Task: estimate the HSE06 result for SnHgCuAgSe$_4$ in I$\bar{4}$.
Answer: calculated minimum direct band gap 0.27 eV and calculated band-gap energy (incl. SOC) 0.17 eV

Task: estimate the TASK result for Hg3SeS2 in C2.
Answer: calculated smallest vertical gap minus fundamental gap at the TASK level 0.00 eV

Task: estimate the derived from HSE06, and from the study of doping limits (r²SCAN, against HSE06's band edges) result for double perovskite Sr2AlTaO6 in Fm-3m.
Answer: energy difference between the n-type and p-type doping limits 3.72 eV

Task: estimate the r²SCAN+rVV10 result for orthorhombic yttrium indium oxide.
Answer: net magnetization 0.00 Bohr magnetons per atom

Q: What does r²SCAN give for RhMn$_2$Ti$_3$ in P4/mmm?
A: The net magnetization is 0.11 Bohr magnetons per atom.

Q: What does the study of a defect (r²SCAN+rVV10, against HSE06's band edges) give for substitutional arsenic on the silicon site (As$_{\mathrm{Si}}$) in CdI2-type silicon disulfide?
A: The ΔE$_f$ of the defect at midgap under optimal growth conditions for its formation is 0.76 eV.

Q: What does the Wannier-Mott model (on r²SCAN's masses and permittivity) give for Hf$_2$N$_2$S in P$\bar{3}$m1 (remark: by the Wannier-Mott model)?
A: The calculated exciton binding energy E$_b$ accounted for in the optical band gap is 0.07 eV.

Q: What does r²SCAN+rVV10 give for AlMo$_4$V$_5$ in C2/m?
A: The ρ is 7.77 g/cm³, the decomposition energy (negative if stable) is 69 meV atom⁻¹, the E$_{coh}$ per atom is 5.36 eV atom⁻¹ and the D(E$_F$) is 0.90 per eV per atom.

Task: estimate the r²SCAN result for a (100) slab of zinc-blende ZnPo.
Answer: surface formation energy 0.32 J m⁻²

Q: What does r²SCAN+rVV10 give for AlAsO$_3$ (aluminum arsenite) in R$\bar{3}$?
A: The ρ is 4.04 g/cm³, the decomposition energy (negative if stable) is 0 meV atom⁻¹ and the E$_{coh}$ per atom is 5.39 eV atom⁻¹.

Task: estimate the r²SCANh result for wurtzite-stannite MgCu$_2$SiSe$_4$.
Answer: net magnetization 0.00 Bohr magnetons per atom

Task: estimate the r²SCAN result for AlZnON in P3m1.
Answer: modulus of rigidity 86 GPa and Young's modulus 222 GPa

Q: What does the study of doping limits (r²SCAN+rVV10, against HSE06's band edges) give for YCsSe$_2$ in R$\bar{3}$m?
A: The n-type doping limit below the CBM is -1.072 eV and the E$_F$ − E$_V$ at the p-type doping limit is -0.50 eV.

Q: What does r²SCAN+rVV10 give for MgTi4Co5 in P4/mmm?
A: The mean formation energy of a set of vacancies is 1.58 eV.

Task: estimate the r²SCAN+rVV10 result for Ga$_2$TeSe$_2$ in I4$_1$md.
Answer: ρ 4.98 g/cm³, decomposition energy (negative if stable) -10 meV atom⁻¹ and E$_{coh}$ per atom 3.38 eV atom⁻¹

Task: estimate the RPBE result for a (110) slab of Co$_2$FeB in Pnma (remark: on (110), with the saddle 0.30 eV below the gas).
Answer: activation barrier E$_a$ for dissociating gaseous H$_2$S on the surface, calculated with the RPBE functional 0.00 eV

Q: What does r²SCAN give for a (10$\bar{1}$0) slab of ZnMg$_2$BN$_3$ in P6$_3$/mmc?
A: The surface formation energy is 1.09 J m⁻².

Task: estimate the r²SCAN+U result for a neutral O vacancy in LiNi3AlO5 in C2/m (O-rich).
Answer: ΔE$_f$ 4.49 eV

Q: What does r²SCAN give for a (112) slab of Al$_5$Pd$_2$Zr in I4/mmm?
A: The surface formation energy is 1.74 J m⁻².

Task: estimate the r²SCAN result for In$_8$Mg$_4$Sr in I4/mmm.
Answer: ρ 5.59 g/cm³, decomposition energy (negative if stable) 26 meV atom⁻¹, E$_{coh}$ per atom 2.35 eV atom⁻¹ and D(E$_F$) 0.38 per eV per atom

Task: estimate the DD-r²SCANH with spin-orbit coupling result for Zn$_2$CdMgTe$_4$ in I$\bar{4}$2m.
Answer: calculated electronic band gap 2.33 eV

Q: What does r²SCAN give for Zr$_2$Hf$_2$C$_3$ in C2/c?
A: The compression modulus is 183 GPa.

Q: What does r²SCAN, against HSE06's band edges give for interstitial S in YBiO3 in R3c?
A: The defect donor level below the conduction band edge is 2.41 eV, the acceptor level above the VBM is 2.31 eV and the deepest defect energy level (above the VBM or below the CBM, whichever is closer) is 2.00 eV.

Q: What does r²SCAN give for Ti$_{12}$Zr$_4$YBa$_{15}$O$_{48}$ in Cm (remark: the magnetic order is undecided)?
A: The max. atomic moment is 0.40 μB, the magnetisation μ$_{0M}$ is 0.01 T and the magnetic energy difference ΔE = E$_{other}$ − E$_{FM}$ (lowest-energy other order) is -11 meV per magnetic atom.

Experiment gives Mn8BaO16 (hollandite) a density of 4.95 g/cm³.
Q: What does r²SCAN+U give for Mn$_8$BaO$_{16}$ in P2/c?
A: The ρ is 4.93 g/cm³ and the decomposition energy (negative if stable) is -15 meV atom⁻¹.

Q: What does a search for hops corrected in HSE06 (with a learned potential, which alone relaxed some or all structures) give for VRb$_2$O$_3$ in Cmce (ion: Cu, by: interstitial, directions: 1)?
A: The HSE06 migration barrier of interstitial Cu along the lowest-energy path is 0.814 eV.

Q: What does r²SCAN give for a (201) slab of L10 iron platinum in P4/mmm?
A: The surface formation energy is 2.16 J m⁻².

Task: estimate the r²SCAN result for V5C2 in P-1.
Answer: modulus of rigidity 103 GPa and Young's modulus 270 GPa

Task: estimate the r²SCAN+rVV10 result for a (11$\bar{1}$) slab of Al$_2$Si$_2$O$_7$ in C2/c.
Answer: surface formation energy 1.27 J m⁻²

Q: What does the study of a defect (r²SCAN, against HSE06's band edges) give for the nickel interstitial (Ni$_{\mathrm{i}}$) in rutile (titania)?
A: The ΔE$_f$ of the defect at midgap under optimal growth conditions for its formation is -0.37 eV and the interstitial E$_f$ at E$_F$ = E$_g$/2 (elemental chemical potential) is -0.37 eV.

Q: What does r²SCAN+rVV10 give for AuBiCl$_6$ in P$\bar{1}$?
A: The modulus of rigidity is 9 GPa and the Young's modulus is 24 GPa.

Q: What does r²SCAN give for a (110) slab of NiY$_2$Tb in Pnma?
A: The workfunction is 3.28 eV.